{"compound": "MgZn7Se8", "space_group": "F-43m", "system": "N on Se's site, site 16e at 0.13 0.13 0.13", "method": "DFT-HSE06", "remark": "further charges may be stable", "transition level above valence band (0/-1) [eV]": 0.13, "transition level below conduction band (0/-1) [eV]": 2.36}
{"compound": "CsRb2CdH5", "space_group": "I4/mcm", "system": "native Rb interstitial", "method": "r2SCAN with HSE06 band edges", "transition level above valence band (+1/0) [eV]": 3.59, "transition level below conduction band (+1/0) [eV]": 0.20}
{"compound": "ordered W0.5Mo0.5S2", "space_group": "Amm2", "system": "Pm incorporated on the W sublattice", "method": "r2SCAN+rVV10 with HSE06 band edges", "remark": "further charges may be stable; 4f levels left out", "transition level above valence band (0/-1) [eV]": 0.10, "transition level below conduction band (0/-1) [eV]": 1.43}
{"compound": "ordered Hf0.5Zr0.5O2", "space_group": "Pc", "system": "W–Y complex (W_{Hf}–Y_{Hf}), long-range-ordered alloy", "method": "DFT-HSE06", "remark": "some electrons of W_Hf–Y_Hf(-4) may be the host's own; some electrons of W_Hf–Y_Hf(-5) may be the host's own; W_Hf–Y_Hf(-5) may not be converged", "transition level above valence band (-4/-5) [eV]": 5.43, "transition level below conduction band (-4/-5) [eV]": 0.15}
{"compound": "α-alumina", "space_group": "R-3c", "system": "Zr–Zr complex (Zr_{Al}–Zr_{Al})", "method": "DFT-r2SCAN", "transition level above valence band (+2/+1) [eV]": 4.08, "transition level above valence band (+1/0) [eV]": 4.79, "transition level above valence band (0/-1) [eV]": 5.79, "transition level above valence band (-1/-2) [eV]": 6.96}
{"compound": "Ba2Hf3O8", "space_group": "C2/m", "system": "native Hf interstitial", "method": "DD-RSH-CAM", "transition level above valence band (+4/+3) [eV]": 5.06, "transition level below conduction band (+4/+3) [eV]": 2.21, "transition level above valence band (+3/+2) [eV]": 6.24, "transition level below conduction band (+3/+2) [eV]": 1.02}
{"compound": "cubic silicon nitride", "system": "native Si interstitial", "method": "DFT-HSE06", "transition level above valence band (+4/+2) [eV]": 2.29, "transition level below conduction band (+4/+2) [eV]": 2.46, "transition level above valence band (+2/0) [eV]": 3.71, "transition level below conduction band (+2/0) [eV]": 1.04, "transition level above valence band (0/-2) [eV]": 4.43, "transition level below conduction band (0/-2) [eV]": 0.32}
{"compound": "ordered Mg0.5Cd0.5Se", "space_group": "P-4m2", "system": "vacancy on the Se sublattice", "method": "DD-RSH-CAM", "remark": "further charges may be stable", "transition level above valence band (+2/0) [eV]": 1.93, "transition level below conduction band (+2/0) [eV]": 1.27}
{"compound": "pseudowollastonite-type barium germanate", "system": "As incorporated on the Ge sublattice, 8f lattice site located at 0.12, 0.46, 0.25", "method": "r2SCAN with HSE06 band edges", "transition level above valence band (+1/-1) [eV]": 3.66, "transition level below conduction band (+1/-1) [eV]": 1.76}
{"compound": "ordered In0.25Al0.75P", "space_group": "P-43m", "system": "vacancy on the In sublattice", "method": "DFT-HSE06", "transition level above valence band (-2/-3) [eV]": 1.74, "transition level below conduction band (-2/-3) [eV]": 0.67}
{"compound": "MgCdZn2Te4", "space_group": "I-42m", "system": "Te vacancy", "method": "DD-RSH-CAM", "transition level above valence band (+2/0) [eV]": 1.16, "transition level below conduction band (+2/0) [eV]": 1.58, "transition level above valence band (0/-2) [eV]": 2.22, "transition level below conduction band (0/-2) [eV]": 0.51}
{"compound": "PdGeS3", "space_group": "C2/m", "system": "antisite Ge on the S sublattice, Wyckoff 4i, at 0.42 0 0.71 in direct coordinates", "method": "r2SCAN+rVV10 with HSE06 band edges", "remark": "further charges may be stable", "transition level above valence band (-1/-2) [eV]": 1.89, "transition level below conduction band (-1/-2) [eV]": 0.34}
{"compound": "SrSnSi3O9", "space_group": "P-6c2", "system": "Al incorporated on the Si sublattice", "method": "DFT-HSE06", "remark": "further charges may be stable", "transition level above valence band (0/-1) [eV]": 1.09, "transition level below conduction band (0/-1) [eV]": 4.63}
{"compound": "LiNbO3-type MgTiO3", "space_group": "R3c", "system": "Ti vacancy", "method": "r2SCAN with HSE06 band edges", "remark": "further charges may be stable", "transition level above valence band (0/-3) [eV]": 2.11, "transition level below conduction band (0/-3) [eV]": 3.00, "transition level above valence band (-3/-4) [eV]": 2.18, "transition level below conduction band (-3/-4) [eV]": 2.93}
{"compound": "Ag2SnSe2S", "space_group": "Cmc2_1", "system": "F incorporated on the S sublattice", "method": "r2SCAN+rVV10 with HSE06 band edges", "transition level above valence band (+1/-1) [eV]": 0.32, "transition level below conduction band (+1/-1) [eV]": 0.50}
{"compound": "wurtzite gallium nitride", "system": "Fe incorporated on the Ga sublattice", "method": "DD-RSH-CAM", "transition level above valence band (+1/0) [eV]": 0.17, "transition level below conduction band (+1/0) [eV]": 3.46, "transition level above valence band (0/-1) [eV]": 3.32, "transition level below conduction band (0/-1) [eV]": 0.31, "lab value": "GaN (P63mc): defect level below the conduction band = 0.58 eV (for Fe, acceptor, Ga site, trap E3, DLTS activation energy), defect level below the conduction band = 0.5 eV (for Fe, acceptor-like trap, approximate)"}